Calculated properties

| crystal | space group | system | theory | remark | E_surf [J m-2] |
|---|---|---|---|---|---|
| Co3Fe2Mn2 (100) surface | Imm2 | 6.1 Å thick | MACE-MPA-0 (machine-learned potential) | - | 2.58 |
| MgInBi | F-43m | (110) surface, 7.4 Å film | PET-OMAD-S (machine-learned potential) | - | 0.47 |
| GaNi2Ca2C (100) surface | Immm | 4.0 Å thick | DFT-PBEsol | - | 1.35 |
| Sr4Ba5 (100) surface | I4/mmm | 14.3 Å thick | DFT-r2SCAN | - | 0.35 |
| HfAuCuIn | F-43m | (110) surface, 9.2 Å film | r²SCAN+SOC | doubtful: it includes the strain energy of another functional's geometry | 1.30 |
| Pd3Ti2 (110) surface | Cmcm | 17.8 Å thick | DFT-PBEsol | - | 1.96 |
| YNaSSe (11-20) surface | R3m | 4.0 Å thick | DFT (LDA) | doubtful: it includes the strain energy of another functional's geometry | 0.76 |
| Mn5V4Nb (101) surface | P4/mmm | 5.6 Å thick | SevenNet-l3i5 (machine-learned potential) | - | 2.93 |
| Pt5Al | P4/mmm | (101) surface, 10.8 Å film | rev-vdW-DF2 | doubtful: it includes the strain energy of another functional's geometry | 1.92 |
| HfPd8Al2 | Immm | (001) surface, 12.2 Å film | PET-MAD-S 1.6 (machine-learned potential) | - | 1.61 |
| SnInAu2 (11-20) surface | R3m | 7.9 Å thick | DFT-PBEsol | - | 0.56 |
| Zn3Cd2STe4 (11-20) surface | R3m | 8.6 Å thick | HISS | doubtful: it includes the strain energy of another functional's geometry | 0.18 |
| TlLi (110) surface | Pm-3m | 12.1 Å thick | DFT-HSE06 | doubtful: it includes the strain energy of another functional's geometry | 0.55 |
| Bi2Ba5O2 (001) surface | C2/m | 15.5 Å thick | DFT-r2SCAN | - | 0.45 |
| SnPb3Se4 (110) surface | P4/mmm | 6.1 Å thick | DFT-PBEsol | - | 0.16 |
| MgY2 | P4/mmm | (110) surface, 5.2 Å film | DFT-r2SCAN | - | 0.96 |
| silver aluminium sulfide (100) surface | Pna21 | 16.4 Å thick | DFT (LDA) | doubtful: it includes the strain energy of another functional's geometry | 0.59 |
| Pd2Ni3GeSi3 | Amm2 | (010) surface, 5.4 Å film | DFT-PBEsol | - | 1.90 |
| InNb8 (110) surface | I4/mmm | 20.8 Å thick | DFT-r2SCAN | - | 2.58 |
| PtNi (11-20) surface | P3m1 | 5.3 Å thick | DFT-r2SCAN | - | 2.14 |
| GaZn2CaSi (100) surface | I-4m2 | 6.0 Å thick | mBEEF | doubtful: it includes the strain energy of another functional's geometry | 0.88 |
| AgBaF6 (11-20) surface | R-3m | 7.5 Å thick | BLYP | - | 0.20 |
| ordered Hg0.5Zn0.5Se (010) surface | Cm | 6.2 Å thick | SG4 | doubtful: it includes the strain energy of another functional's geometry | 0.26 |
| PbSr3Te4 (110) surface | P4/mmm | 13.1 Å thick | PET-OMAD-S (machine-learned potential) | - | 0.26 |
| AlB5N6 (100) surface | C2 | 7.9 Å thick | r²SCAN+rVV10 | doubtful: it includes the strain energy of another functional's geometry | 2.57 |
| BiMnO4 (110) surface | I41/amd | 5.1 Å thick | PBEsol+SOC | doubtful: it includes the strain energy of another functional's geometry | 0.41 |
| VLiRb2S4 (010) surface | Fddd | 13.0 Å thick | DFT-PBEsol | - | 0.22 |
| UAs | Pm-3m | (110) surface, 14.6 Å film | DFT-PBEsol | - | 1.17 |
| GaIr2Ti8 (001) surface | C2/m | 11.9 Å thick | DFT-r2SCAN | - | 2.54 |
| Al2B3P4As (11-20) surface | R3m | 6.9 Å thick | DFT-PBEsol | - | 0.92 |
| Pb4O2SBr2 (010) surface | C2/m | 4.1 Å thick | DFT-HSE06 | - | 0.22 |
| ScAuSn | P63mc | (10-10) surface, 3.9 Å film | DFT-r2SCAN | - | 1.36 |